Calculated properties

r²SCAN run on BeGeAsP(010) slab (Cc, #9), top layer BeP, then GeAs finished: bulk CBM minus lowest unoccupied surface-state energy = 0.46 eV, mean in-plane tensile surface stress = 0.6 N/m
r²SCAN run on Ca2BiO2(AsO4) (Cmc21), (110) surface, ending in O over CaO finished: bulk CBM minus lowest unoccupied surface-state energy = 0.12 eV, mean in-plane tensile surface stress = 0.9 N/m
r²SCAN run on Bi2Cu5B4O14(111) slab (P-1, #2), top layer O, then Bi finished: bulk CBM minus lowest unoccupied surface-state energy = 0.30 eV, mean in-plane tensile surface stress = -0.2 N/m
r2SCAN+U run on Ba2InMoO6(101) slab (I4/mmm, #139), top layer half a plane of In, then BaO3 finished: bulk CBM minus lowest unoccupied surface-state energy = 0.11 eV, mean in-plane tensile surface stress = 1.0 N/m
r²SCAN run on orthorhombic FeS2(010) slab, top layer S, then Fe finished: bulk CBM minus lowest unoccupied surface-state energy = 0.78 eV, mean in-plane tensile surface stress = 0.7 N/m
r²SCAN run on BaY2O4(111) slab (Fd-3m, #227), top layer half a plane of Y, then Ba finished: bulk CBM minus lowest unoccupied surface-state energy = 2.78 eV, mean in-plane tensile surface stress = 0.1 N/m
r²SCAN run on chalcopyrite Ga0.5Al0.5P(110) slab, top layer GaAlP2, then GaAlP2 finished: bulk CBM minus lowest unoccupied surface-state energy = 0.44 eV, mean in-plane tensile surface stress = 0.6 N/m
r²SCAN run on Cd2Si2As3P(101) slab (C2, #5), top layer As, then Cd2Si2AsP finished: bulk CBM minus lowest unoccupied surface-state energy = 0.49 eV, mean in-plane tensile surface stress = 0.5 N/m
r²SCAN run on CuZnF4(101) slab (C2/c, #15), top layer 2 F, then CuZn finished: bulk CBM minus lowest unoccupied surface-state energy = 0.39 eV, mean in-plane tensile surface stress = 0.8 N/m
r²SCAN run on Zn2SiO5(100) slab (Imm2, #44), top layer 2 Zn, then 2 O finished: bulk CBM minus lowest unoccupied surface-state energy = 0.21 eV, mean in-plane tensile surface stress = 3.5 N/m
r2SCAN+U run on BaDy2NiO5(010) slab (Immm, #71), top layer 2 O, then BaDy2NiO (remark: 4f levels left out) finished: bulk CBM minus lowest unoccupied surface-state energy = 0.23 eV, mean in-plane tensile surface stress = 2.0 N/m
r²SCAN run on RhSi3P3(001) slab (P2_1, #4), top layer P, then SiP finished: bulk CBM minus lowest unoccupied surface-state energy = 0.17 eV, mean in-plane tensile surface stress = 1.4 N/m
r2SCAN+U run on Ca5FeSi6O18(001) slab (P-1, #2), top layer Si, then 2 O finished: bulk CBM minus lowest unoccupied surface-state energy = 0.11 eV, mean in-plane tensile surface stress = 0.1 N/m
r²SCAN run on CaMg3SiN4(001) slab (I4_1/a, #88), top layer Ca, then N finished: bulk CBM minus lowest unoccupied surface-state energy = 1.07 eV, mean in-plane tensile surface stress = 1.1 N/m
r²SCAN run on IrSiSe(100) slab (P2_1/c, #14), top layer Se, then Ir finished: bulk CBM minus lowest unoccupied surface-state energy = 0.32 eV, mean in-plane tensile surface stress = 2.6 N/m
r2SCAN+rVV10 run on Sr2CdAs2(100) slab (Cmc2_1, #36), top layer Sr2CdAs2, then Sr2CdAs2 finished: bulk CBM minus lowest unoccupied surface-state energy = 0.14 eV, mean in-plane tensile surface stress = 0.0 N/m
r²SCAN run on hexagonal GaN(11-20) slab, top layer GaN, then GaN finished: bulk CBM minus lowest unoccupied surface-state energy = 0.12 eV, mean in-plane tensile surface stress = -0.8 N/m